DFT results

FeCl$_3$·2H$_2$O in C2/m
functional: r2SCAN+rVV10
mass per unit volume: 2.50 g cm⁻³
energy relative to competing phases: -3 meV atom⁻¹
cohesive energy of the solid: 3.50 eV/atom